Ba<sub>3</sub>Nb<sub>2</sub>O<sub>8</sub> [R-3m, rhombohedral] by r2SCAN => density 4.36 g/cm³, energy above competing phases 460 meV/atom, cohesive energy 5.93 eV/atom